With PBEsol (partly with r²SCAN force constants) + T-matrix and Boltzmann transport, we obtain for a substitutional I dopant in diamond cubic Si (Fd-3m) (net charge +2, 1 unpaired e⁻, 1E20 defects/cc, free-carrier scattering omitted) (remark: the same calculation in r2SCAN missed its lab check on dopants that give free carriers; leaves out scattering by the defect's spin or reorientation; from a small supercell, whose images affect the defect strongly) an avg. phonon-defect scattering rate (ΔM only, f = 1 THz) of 0.50 ns⁻¹, an avg. phonon-defect scattering rate (ΔM only, f = 1.5 THz) of 3.9 ns⁻¹, an avg. phonon-defect scattering rate (ΔM only, f = 2 THz) of 29 ns⁻¹, an avg. phonon-defect scattering rate (ΔM only, f = 3 THz) of 140 ns⁻¹, an avg. phonon-defect scattering rate (ΔM only, f = 4 THz) of 53 ns⁻¹ and an avg. phonon-defect scattering rate (ΔM only, f = 6 THz) of 51 ns⁻¹.

Calculations on substitutional Na on the Ga site in beta-Ga2O3 (neutral defects on octahedrally coordinated Ga sites at 1×10²⁰ cm⁻³) with HSE06 (partly with r²SCAN force constants) + T-matrix and Boltzmann transport (remark: the same calculation in r2SCAN missed its lab check; rough, as an atom is too loosely held to be harmonic) yield an avg. phonon-defect scattering rate (ΔM only, f = 1.5 THz) of 0.17 ns⁻¹, an avg. phonon-defect scattering rate (ΔM only, f = 2 THz) of 0.59 ns⁻¹, an avg. phonon-defect scattering rate (ΔM only, f = 3 THz) of 2.5 ns⁻¹, an avg. phonon-defect scattering rate (ΔM only, f = 4 THz) of 12 ns⁻¹ and an avg. phonon-defect scattering rate (ΔM only, f = 6 THz) of 47 ns⁻¹.

With HSE06 (partly with r²SCAN force constants) + T-matrix and Boltzmann transport, we obtain for substitutional Au on the Zn site in zincite (ZnO) (q = +1, Au relaxed off-site, no electron–phonon scattering, defect density 1e20 cm⁻³) (remark: the same calculation in r2SCAN missed its lab check on dopants that give free carriers) an avg. phonon-defect scattering rate (ΔM only, f = 1.5 THz) of 8.1 ns⁻¹, an avg. phonon-defect scattering rate (ΔM only, f = 2 THz) of 68 ns⁻¹, an avg. phonon-defect scattering rate (ΔM only, f = 3 THz) of 34 ns⁻¹ and an avg. phonon-defect scattering rate (ΔM only, f = 4 THz) of 29 ns⁻¹.

With r²SCAN + T-matrix and Boltzmann transport, we obtain for substitutional Cu on the B site in c-BP (1×10²⁰ cm⁻³ of defects in the -2 charge state, neglecting phonon-carrier scattering) (remark: this method missed its lab check on dopants that give free carriers) an avg. phonon-defect scattering rate (ΔM only, f = 1.5 THz) of 0.11 ns⁻¹, an avg. phonon-defect scattering rate (ΔM only, f = 2 THz) of 0.38 ns⁻¹, an avg. phonon-defect scattering rate (ΔM only, f = 3 THz) of 2.6 ns⁻¹, an avg. phonon-defect scattering rate (ΔM only, f = 4 THz) of 14 ns⁻¹, an avg. phonon-defect scattering rate (ΔM only, f = 6 THz) of 220 ns⁻¹ and an avg. phonon-defect scattering rate (ΔM only, f = 8 THz) of 85 ns⁻¹.

With HSE06 (partly with r²SCAN force constants) + T-matrix and Boltzmann transport, we obtain for substitutional Fe on the Ga site in ZnInGaO4 (R3m) (ordered structure, neutral charge state, 5 unpaired electrons, defect concentration 1×10²⁰ cm⁻³) (remark: the same calculation in r2SCAN missed its lab check; leaves out scattering by the defect's spin or reorientation; the real, disordered material conducts heat much less well) an avg. phonon-defect scattering rate (ΔM only, f = 1.5 THz) of 0.020 ns⁻¹.

With r²SCAN + T-matrix and Boltzmann transport, we obtain for substitutional As on the O site in α-Al2O3 (charge state q = 0, spin S = 1/2, defect density 1×10²⁰ cm⁻³) (remark: this method missed its lab check; leaves out scattering by the defect's spin or reorientation) an avg. phonon-defect scattering rate (ΔM only, f = 2 THz) of 0.39 ns⁻¹, an avg. phonon-defect scattering rate (ΔM only, f = 3 THz) of 2.7 ns⁻¹, an avg. phonon-defect scattering rate (ΔM only, f = 4 THz) of 14 ns⁻¹, an avg. phonon-defect scattering rate (ΔM only, f = 6 THz) of 130 ns⁻¹, an avg. phonon-defect scattering rate (ΔM only, f = 8 THz) of 70 ns⁻¹ and an avg. phonon-defect scattering rate (ΔM only, f = 12 THz) of 30 ns⁻¹.

Calculations on substitutional Rh on the Ge site in zincblende Ge0.5Si0.5 (F-43m) (modeled as ordered, uncharged defects at 1E20/cm³, 1 unpaired e⁻ each) with PBEsol (partly with r²SCAN force constants) + T-matrix and Boltzmann transport (remark: the same calculation in r2SCAN missed its lab check; leaves out scattering by the defect's spin or reorientation; rough, as its electronic state depends on the k-points; the real, disordered material conducts heat much less well) yield an avg. phonon-defect scattering rate (ΔM only, f = 0.5 THz) of 0.0021 ns⁻¹, an avg. phonon-defect scattering rate (ΔM only, f = 1 THz) of 0.040 ns⁻¹, an avg. phonon-defect scattering rate (ΔM only, f = 1.5 THz) of 0.29 ns⁻¹, an avg. phonon-defect scattering rate (ΔM only, f = 2 THz) of 2.3 ns⁻¹, an avg. phonon-defect scattering rate (ΔM only, f = 3 THz) of 13 ns⁻¹ and an avg. phonon-defect scattering rate (ΔM only, f = 4 THz) of 9.4 ns⁻¹.

Calculations on substitutional P on the O site in bixbyite In2O3 (Ia-3) (defect charge +3, off-center P resembling an interstitial next to a vacancy, scattering by free carriers excluded, 1e20 defects per cm³) with PBEsol (partly with r²SCAN force constants) + T-matrix and Boltzmann transport (remark: the same calculation in r2SCAN missed its lab check on dopants that give free carriers) yield an avg. phonon-defect scattering rate (ΔM only, f = 0.5 THz) of 0.00029 ns⁻¹, an avg. phonon-defect scattering rate (ΔM only, f = 1 THz) of 0.0044 ns⁻¹, an avg. phonon-defect scattering rate (ΔM only, f = 1.5 THz) of 0.022 ns⁻¹, an avg. phonon-defect scattering rate (ΔM only, f = 2 THz) of 0.073 ns⁻¹, an avg. phonon-defect scattering rate (ΔM only, f = 3 THz) of 0.25 ns⁻¹ and an avg. phonon-defect scattering rate (ΔM only, f = 4 THz) of 0.33 ns⁻¹.

With PBEsol (partly with r²SCAN force constants) + T-matrix and Boltzmann transport, we obtain for substitutional As on the O site in rutile SnO2 (defect charge +3, off-center As resembling an interstitial next to a vacancy, scattering by free carriers excluded, 1e20 defects per cm³) (remark: the same calculation in r2SCAN missed its lab check on dopants that give free carriers) an avg. phonon-defect scattering rate (ΔM only, f = 1.5 THz) of 0.27 ns⁻¹, an avg. phonon-defect scattering rate (ΔM only, f = 2 THz) of 1.1 ns⁻¹, an avg. phonon-defect scattering rate (ΔM only, f = 3 THz) of 21 ns⁻¹, an avg. phonon-defect scattering rate (ΔM only, f = 4 THz) of 16 ns⁻¹, an avg. phonon-defect scattering rate (ΔM only, f = 6 THz) of 14 ns⁻¹ and an avg. phonon-defect scattering rate (ΔM only, f = 8 THz) of 35 ns⁻¹.

Calculations on substitutional Nb on the Ga site in wurtzite GaN (net charge +1, 1 unpaired e⁻, 1E20 defects/cc, free-carrier scattering omitted) with PBEsol (partly with r²SCAN force constants) + T-matrix and Boltzmann transport (remark: the same calculation in r2SCAN missed its lab check on dopants that give free carriers; leaves out scattering by the defect's spin or reorientation; from a small supercell, whose images affect the defect strongly; sensitive to a small gap between the defect's levels) yield an avg. phonon-defect scattering rate (ΔM only, f = 1 THz) of 0.0056 ns⁻¹, an avg. phonon-defect scattering rate (ΔM only, f = 1.5 THz) of 0.031 ns⁻¹, an avg. phonon-defect scattering rate (ΔM only, f = 2 THz) of 0.11 ns⁻¹, an avg. phonon-defect scattering rate (ΔM only, f = 3 THz) of 0.86 ns⁻¹, an avg. phonon-defect scattering rate (ΔM only, f = 4 THz) of 7.2 ns⁻¹ and an avg. phonon-defect scattering rate (ΔM only, f = 6 THz) of 8.4 ns⁻¹.

Calculations on substitutional As on the Zn site in cubic ZnSe (1×10²⁰ cm⁻³ of defects in the +1 charge state, neglecting phonon-carrier scattering) with HSE06 (partly with r²SCAN force constants) + T-matrix and Boltzmann transport (remark: the same calculation in r2SCAN missed its lab check on dopants that give free carriers; from a small supercell, whose images affect the defect strongly) yield an avg. phonon-defect scattering rate (ΔM only, f = 0.5 THz) of 0.00041 ns⁻¹, an avg. phonon-defect scattering rate (ΔM only, f = 1 THz) of 0.0098 ns⁻¹, an avg. phonon-defect scattering rate (ΔM only, f = 1.5 THz) of 0.11 ns⁻¹, an avg. phonon-defect scattering rate (ΔM only, f = 2 THz) of 0.87 ns⁻¹ and an avg. phonon-defect scattering rate (ΔM only, f = 3 THz) of 1.0 ns⁻¹.

With r²SCAN + T-matrix and Boltzmann transport, we obtain for a substitutional I dopant in C (Fd-3m) (net charge +2, 1 unpaired e⁻, 1E20 defects/cc, free-carrier scattering omitted) (remark: this method missed its lab check on dopants that give free carriers; leaves out scattering by the defect's spin or reorientation) an avg. phonon-defect scattering rate (ΔM only, f = 4 THz) of 7.6 ns⁻¹, an avg. phonon-defect scattering rate (ΔM only, f = 6 THz) of 160 ns⁻¹, an avg. phonon-defect scattering rate (ΔM only, f = 8 THz) of 820 ns⁻¹, an avg. phonon-defect scattering rate (ΔM only, f = 12 THz) of 99 ns⁻¹, an avg. phonon-defect scattering rate (ΔM only, f = 16 THz) of 59 ns⁻¹ and an avg. phonon-defect scattering rate (ΔM only, f = 24 THz) of 76 ns⁻¹.

With HSE06 (partly with r²SCAN force constants) + T-matrix and Boltzmann transport, we obtain for substitutional In on the Zn site in ZnTe (F-43m) (1×10²⁰ cm⁻³ of defects in the +1 charge state, neglecting phonon-carrier scattering) (remark: the same calculation in r2SCAN missed its lab check on dopants that give free carriers; the change in the bonds probably reaches beyond the atoms calculated) an avg. phonon-defect scattering rate (ΔM only, f = 0.5 THz) of 0.016 ns⁻¹, an avg. phonon-defect scattering rate (ΔM only, f = 1 THz) of 0.59 ns⁻¹, an avg. phonon-defect scattering rate (ΔM only, f = 1.5 THz) of 11 ns⁻¹ and an avg. phonon-defect scattering rate (ΔM only, f = 2 THz) of 7.6 ns⁻¹.

Calculations on substitutional S on the Sb site in B3 AlSb (1×10²⁰ cm⁻³ of defects in the +1 charge state, neglecting phonon-carrier scattering) with PBEsol (partly with r²SCAN force constants) + T-matrix and Boltzmann transport (remark: the same calculation in r2SCAN missed its lab check on dopants that give free carriers) yield an avg. phonon-defect scattering rate (ΔM only, f = 0.5 THz) of 0.043 ns⁻¹, an avg. phonon-defect scattering rate (ΔM only, f = 1 THz) of 0.73 ns⁻¹, an avg. phonon-defect scattering rate (ΔM only, f = 1.5 THz) of 6.5 ns⁻¹, an avg. phonon-defect scattering rate (ΔM only, f = 2 THz) of 29 ns⁻¹ and an avg. phonon-defect scattering rate (ΔM only, f = 3 THz) of 95 ns⁻¹.

With r²SCAN + T-matrix and Boltzmann transport, we obtain for substitutional Co on the In site in zincblende InAs (charge state -1, 3 unpaired electrons, free-carrier scattering neglected, defect concentration 1 × 10²⁰ cm⁻³) (remark: this method missed its lab check on dopants that give free carriers; leaves out scattering by the defect's spin or reorientation; the host's gap nearly or wholly closes in this functional) an avg. phonon-defect scattering rate (ΔM only, f = 0.5 THz) of 0.015 ns⁻¹, an avg. phonon-defect scattering rate (ΔM only, f = 1 THz) of 0.35 ns⁻¹, an avg. phonon-defect scattering rate (ΔM only, f = 1.5 THz) of 4.8 ns⁻¹ and an avg. phonon-defect scattering rate (ΔM only, f = 2 THz) of 18 ns⁻¹.